DFT results

When Lu3YbO4Cl4 in Pm is calculated with rev-vdW-DF2, the average volume per atom is 18.2 Å3/atom.

We ran DFT (r2SCAN) on intermetallic TiCo5 (100) in Cmmm (3.5 Å thick film) (remark: doubtful) and found that its DOS within ~0.2 eV of E_F is 0.837 states/eV per atom, its degree of spin polarisation around E_F is -48.91 % and its largest atomic spin magnetic moment is 1.888 Bohr magnetons.

We ran hybrid DFT (HSE06) on LaScP in I4/mmm and found that its bulk modulus B_0 is 78 GPa.

When intermetallic Mn2Fe (001) in C2/c (7.8 Å thick film) is calculated with DFT (PBEsol), the E_surf is 3.11 J/m^2.

We ran optPBE-vdW on the (110) surface of GaAsO4 in C2221 (10.0 Å film) and found that its ionisation energy is 8.24 eV.

When the (010) face of ZrTiNbN3 (zirconium titanium niobium nitride) in C2/c (9.3 Å thick film) is calculated with HSE12s, the DOS within ~0.2 eV of E_F is 0.350 states/eV per atom.

When intermetallic Sr2Rh4Ga3Sn in P-4m2 is calculated with DFT (r2SCAN), the DOS within ~0.4 eV of E_F is 0.440 states/eV per atom.

We ran DFT (PBEsol) on the (10-10) surface of Sc3RhGa3Si2 in P-62m (22.6 Å film) and found that its calculated VBM–CBM gap is 0.00 eV.

When SrMg2Rh2 in I4/mmm is calculated with DFT (PBEsol), the C33 is 114.4 GPa, the C44 is 29.43 GPa and the Poisson's ratio (Voigt–Reuss–Hill average) is 0.324.

When substitutional La on the Y site (site 1 of 3) in Y3Sc2In2N7 (yttrium scandium indium nitride) in R3m (substituted fraction x = 1/9) is calculated with HSE12s, the calculated largest energy gap near the Fermi level is 1.923 eV and the calculated energy gap between occupied and unoccupied states is 1.923 eV.

When ordered Zr0.5Ti0.5PtSi (010) in Pmc21 (14.9 Å thick film) is calculated with DFT (r2SCAN), the electron work function is 3.86 eV.

We ran hybrid DFT (HSE06) on ordered In0.4Al0.6P0.8Sb0.2 in Cm and found that its calculated largest energy gap near the Fermi level is 1.767 eV and its calculated energy gap between occupied and unoccupied states is 1.767 eV.

We ran DFT (r2SCAN) on ordered In0.5Ga0.5As0.5Sb0.5 (010) in Cm (10.8 Å thick film) and found that its ionisation energy is 4.92 eV.

We ran hybrid DFT (HSE06) on intermetallic Nb2CuZn3 in P63/mmc and found that its DOS within ~0.4 eV of E_F is 0.639 states/eV per atom.

When substitutional Fe on the Ru site (site 1 of 3) in Ca2Ru3CoGe4 (calcium ruthenium cobalt germanide) in P-4m2 (substituted fraction x = 1/9) is calculated with DFT (r2SCAN), the DOS within ~0.4 eV of E_F is 0.567 states/eV per atom.

When substitutional Se on the P site (3-fold site) in Yb2Ni12P7 (ytterbium nickel phosphide) in P-6 (substituted fraction x = 1/14) is calculated with SG4 (remark: doubtful: the average over energy may be far from the value at the Fermi level itself, and can even change the other way), the DOS within ~0.4 eV of E_F is 0.608 states/eV per atom.

When a (110)-oriented slab of IrPtGe4 (iridium platinum germanide) (~8 Å thick) is calculated with hybrid DFT (HSE06) (remark: doubtful), the DOS within ~0.2 eV of E_F is 0.345 states/eV per atom.

When Ru2GeSi in Fm-3m is calculated with hybrid DFT (HSE06) (remark: doubtful: it includes the strain energy of another functional's geometry), the formation energy is -0.60 eV/atom.

When titanium monotelluride (010) in Pnma (11.0 Å thick film) is calculated with DFT-LDA, the E_surf is 1.17 J/m^2.

When substitutional Ta on the Nb site in NbHfCS in P-6m2 (substituted fraction x = 1/8) is calculated with r2SCAN+SOC, the substitution energy E_sub is 0.24 eV.

When TaLaN2O in Fmm2 is calculated with hybrid DFT (HSE06), the calculated largest energy gap near the Fermi level is 1.837 eV and the calculated energy gap between occupied and unoccupied states is 1.837 eV. Measurements on TaLaN2O (perovskite) find an optical gap of 2.0 eV (powder, from absorption onset wavelength, diffuse reflectance).

We ran DFT (r2SCAN) on La substituting for Sr in SrPtPd2As in C2/m (1 in 6) and found that its DOS within ~0.4 eV of E_F is 0.439 states/eV per atom.

When InGa4AlP6 (indium gallium aluminum phosphide) in Pmm2 is calculated with r2SCAN+rVV10, the calculated largest energy gap near the Fermi level is 1.727 eV and the calculated energy gap between occupied and unoccupied states is 1.727 eV.

When a neutral Nb vacancy (next to 8 Nb) in intermetallic Nb3Mo in P4/mmm (32-atom supercell) is calculated with hybrid DFT (HSE06), the DOS within ~0.4 eV of E_F is 0.873 states/eV per atom.

We ran SOGGA on substitutional Zr on the vanadium site in V2Ag2MgBaO8 in P-3 (dopant: Zr, 16.7%) and found that its net magnetic moment of the simulation cell (spin only) is 1 Bohr magnetons and its largest atomic spin magnetic moment is 0.192 Bohr magnetons.

When substitutional Ge on the Ga site (site 1 of 8) in ordered GaP0.25As0.375Sb0.375 in Pm (substituted fraction x = 1/16) is calculated with DFT (PBEsol) (remark: doubtful), the substitution energy E_sub is 1.05 eV.

When SnGe3PbC5 in R3m is calculated with r2SCAN+rVV10, the average volume per atom is 13.8 Å3/atom.

When a 2D slab of ordered Zr0.5Ti0.5SeTe in Pm (2-layer) is calculated with HSE06+D3(BJ), the calculated VBM–CBM gap is 0.00 eV.

When a (001) film of FeRh2Al8 (about 11 Å thick (on the ordered crystal's own axes)) is calculated with HISS (remark: not the ground state), the calculated VBM–CBM gap is 0.00 eV.

We ran DFT (PBEsol) on NbWPd2Si2 (niobium tungsten palladium silicide) in P21/m and found that its DOS within ~0.4 eV of E_F is 0.494 states/eV per atom.

We ran MS1 on substitutional Sn on the Ge site in La5Rh2Ge (lanthanum rhodium germanide) in Fmmm (substituted fraction x = 1/4) (remark: doubtful: it includes the strain energy of another functional's geometry) and found that its substitution energy E_sub is -0.15 eV.

We ran DFT (r2SCAN) on Pb4Ti2ZrSnO12 in Fmm2 (remark: doubtful: the cell and its end members may not have kept one structure) and found that its energy of mixing ΔE_mix (reference states: Pb2TiSnO6 and Pb2TiZrO6, both in space group Pmm2) is -6.822 meV per atom.